{"compound": "tetragonal Pb4CdTe5", "space_group": "I4/mmm", "method": "r²SCAN+rVV10 shifted to the HSE06 gap", "RI (long-wavelength limit)": 4.57, "electronic dielectric constant": 20.9, "index of refraction at 589 nm": 6.73, "birefringence Δn at long wavelengths": 0.092, "birefringence at a wavelength of 589 nm": 0.311, "threshold energy for direct absorption of 1 per micrometer [eV]": 1.39}
{"compound": "orthorhombic MgGa5", "space_group": "Cmmm", "method": "r²SCAN", "mean net atomic charge of Mg from Bader analysis [e]": 1.56, "mean net atomic charge of Ga from Bader analysis [e]": -0.31}
{"compound": "Cs2KLuCl6", "space_group": "Fm-3m", "method": "HSE06", "calculated band-gap energy [eV]": 6.7}
{"compound": "ZrVCu", "space_group": "Amm2", "method": "r²SCAN", "μ0M [T]": 0.079, "spin polarization at EF [%]": -1}
{"compound": "Cu5AuGa2", "space_group": "I4/mmm", "method": "r²SCAN", "mean net atomic charge of Cu from Bader analysis [e]": 0.01, "mean net atomic charge of Au from Bader analysis [e]": -0.72, "mean net atomic charge of Ga from Bader analysis [e]": 0.34}
{"compound": "monoclinic ScHfAg", "space_group": "C2/m", "method": "r²SCAN", "energy width ΔE of the hyperbolic window [eV]": 0.00, "mean imaginary part of the interband dielectric function from 800 to 2500 nm": 38}
{"compound": "triclinic C9H10EuN3O9", "space_group": "P-1", "method": "HSE06", "calculated band-gap energy [eV]": 2.4}
{"compound": "Rb5ICl4", "space_group": "C2/m", "method": "r²SCAN+rVV10 shifted to the HSE06 gap", "threshold energy for direct absorption of 1 per micrometer [eV]": 5.45, "calculated offset of the absorption onset above the band gap [eV]": 0.42, "threshold energy for direct absorption of 10 per micrometer [eV]": 6.42, "α_dir(589 nm) [per μm]": 0.00, "photovoltaic efficiency limit of a 0.5 μm film from direct optical transitions [%]": 0.0}
{"compound": "monoclinic RaSrCuO3", "space_group": "C2/m", "method": "r²SCAN", "average spin moment per Cu atom including induced moments [μB]": 0.53}
{"compound": "cubic RbEu3F10", "space_group": "Fm-3m", "method": "r²SCAN", "site-resolved magnetic moment (Eu) [μB]": 5.88}
{"compound": "monoclinic C16H14N2O6S2", "space_group": "P21/c", "method": "r²SCAN+rVV10", "calculated direct gap Eg^dir [eV]": 3.22}
{"compound": "V4C2AsS", "space_group": "P-6m2", "method": "r²SCAN", "shear modulus [GPa]": 127, "Young's modulus [GPa]": 317, "Poisson coefficient": 0.25, "volumetric mass density [g/cm³]": 6.05, "bulk modulus of elasticity [GPa]": 212, "elastic anisotropy index Aᵁ": 0.24}